crystal & symmetry & theory & remark & net magnetic moment μ [μ_B/atom] \\
\hline
IrCrO4 & Cmmm, orthorhombic & SCAN & not the ground state & 0.0 \\
Mn2STe & P-6m2, hexagonal & GGA-PBE & - & 0.0 \\
Fe9Pt2Ni & P4/mmm, tetragonal & LDA & - & 2.1 \\
Ba3TiMn2O9 & Cmm2 & PBE+U & - & 0.4 \\